Simulation summary

| Compound | Space group | Functional | Remark | ΔE_f [eV/atom] |
|---|---|---|---|---|
| AlAu6Ta | P4/mmm | TM | - | 0.01 |
| Hf3Ta2NbC6 | P-3m1 | rSCAN | - | -1.00 |
| Ga2Pd2YLa | P-3m1 | r²SCAN | - | -0.90 |
| AgTi2Zr | P4/mmm | RPA@r2SCAN | - | 0.03 |
| NbTa2HfC4 | Pmm2 | r2SCAN+SOC | - | -0.84 |
| Pd2TaP2 | P-3m1 | SevenNet-0 (machine-learned potential) | - | -0.63 |
| BiTaO4 | P2/c | r²SCAN | - | -2.40 |
| ordered In0.4Al0.6N | I-4m2 | GGA-PBEsol | - | -0.81 |
| GaPt2Zr2Sb | I-42d | r²SCAN | - | -1.15 |
| Al4HfTiO10 | Amm2 | LDA | doubtful: it includes the strain energy of another functional's geometry | -3.44 |
| RbCl2F | P4/mmm | HSE06 | - | -1.40 |
| PbRhF6 | R-3 | SevenNet-l3i5 (machine-learned potential) | - | -1.91 |
| AuPdHf2 | Fm-3m | rSCAN | doubtful: it includes the strain energy of another functional's geometry | -0.51 |
| SnHgCdMgO4 | Cm | mBEEF | doubtful: it includes the strain energy of another functional's geometry | -1.39 |
| Ga2Ru2LaC | P4/mmm | r²SCAN | - | -0.50 |
| Al5N2As3 | R3m | GGA-PBEsol | - | -0.43 |
| Cu2BaSi | R-3m | r2SCAN+rVV10 | - | -0.29 |
| Pt3TeSe5 | P3m1 | HSE06+D3(BJ) | - | -0.46 |
| Ca4GeAs | P4/mmm | BEEF-vdW | - | -0.76 |
| Cs2HgTe2 | I4/mmm | PBEsol+D3(BJ) | - | -0.66 |
| ordered Mo0.5W0.5SeTe | P3m1 | r2SCAN+rVV10 | - | -0.41 |
| SnZnAg2STe3 | Cm | PET-OMat-S (machine-learned potential) | - | -0.25 |
| In2MgP2 | P63/mmc | r2SCAN+SOC | doubtful: it includes the strain energy of another functional's geometry | -0.42 |
| Al3Pt4La | R-3m | optB88-vdW | doubtful: it includes the strain energy of another functional's geometry | -1.08 |